A neutral vacant B site (VB) in BMg6NZn2 (space group P4/mmm) (40-atom host supercell, chemical potentials taken from the elemental phases) was studied in GGA-PBEsol (remark: doubtful: it includes the strain energy of another functional's geometry), where its formation energy E_f equals -1.85 eV.

Within r²SCAN, a neutral Cu-on-W antisite in TiWCu (space group P3m1) (27-atom cell, from the pure elements) is found to have a formation energy E_f of -0.46 eV.

A neutral H interstitial in AlGaN2 (space group Cm) (under -1% of biaxial strain in the (11-20) plane, 32-atom cell, from the pure elements) was studied in GGA-PBEsol, where its formation energy E_f equals 3.16 eV.

Within PET-OMat-S (machine-learned potential), neutral antisite Se on the Na sublattice (SeNa) in NaSSbSe (space group R3m) (28-atom host supercell, chemical potentials taken from the elemental phases) is found to have a formation energy E_f of 2.91 eV.

Within MACE-MPA-0 (machine-learned potential), neutral antisite Ge on the Si sublattice (GeSi) (site 12 of 13) in Ge3Si13 (space group Pm) (32-atom simulation cell, Si-rich chemical potentials) is found to have a formation energy E_f of -0.01 eV.

Within PET-OMat-S (machine-learned potential), a neutral vacant Hf site (VHf) in Co7Ge6Hf4 (space group Im-3m) (34-atom host supercell, chemical potentials taken from the elemental phases) is found to have a formation energy E_f of 2.86 eV.

Experiment gives Si (Fd-3m) a vacancy formation energy of 3.6 eV (EPR). Within GFN1-xTB (tight binding), a neutral lattice vacancy (VSi) in β-tin Si (32-atom host supercell, chemical potentials taken from the elemental phases) is found to have a formation energy E_f of 0.31 eV.

Within DFT-LDA, a neutral vacant Pt site (VPt) (next to 4 La, 4 Pd and 4 Pt) in La2Pd3Pt3 (space group P-4m2) (32-atom host supercell, chemical potentials taken from the elemental phases) is found to have a formation energy E_f of 1.21 eV.

Neutral antisite Si on the Ge sublattice (SiGe) (site 6 of 8) in Ge4Si3Sn (space group P1) (32-atom host supercell, chemical potentials taken from the elemental phases) was studied in GGA-PBE (remark: doubtful), where its formation energy E_f equals 0.02 eV.

Within SevenNet-0 (machine-learned potential), a neutral vacant O site (VO) (site 1 of 2) in BaO3Zr (space group I4/mcm) (30-atom host supercell, chemical potentials taken from the elemental phases) is found to have a formation energy E_f of 6.19 eV.

Within vdW-DF, a neutral vacant Zn site (VZn) (site 1 of 3) in MgSe2Zn (space group P3m1) (36-atom host supercell, chemical potentials taken from the elemental phases) (remark: doubtful: it includes the strain energy of another functional's geometry) is found to have a formation energy E_f of 3.67 eV.

Within DFT-LDA, a neutral vacant Te site (VTe) in Cd2SeTe (space group P3m1) (36-atom host supercell, chemical potentials taken from the elemental phases) is found to have a formation energy E_f of 2.07 eV.

A neutral vacant O site (VO) in Cl2H4MgO2 (space group C2/m) (36-atom host supercell, chemical potentials taken from the elemental phases) was studied in SevenNet-l3i5 (machine-learned potential), where its formation energy E_f equals 3.53 eV.

A neutral S-on-Se antisite in a sheet of Ga2SeS (36-atom cell, from the pure elements) was studied in GGA-PBEsol, where its formation energy E_f equals -0.26 eV.

Neutral antisite Pb on the Te sublattice (PbTe) in B1 PbTe (32-atom simulation cell, Te-rich chemical potentials) was studied in PET-MAD-S 1.6 (machine-learned potential), where its formation energy E_f equals 3.09 eV.

Within PET-OMAD-S (machine-learned potential), a neutral vacant Te site (VTe) (site 3 of 4) in Ge5STe4 (space group Cm) (30-atom host supercell, chemical potentials taken from the elemental phases) is found to have a formation energy E_f of 2.21 eV.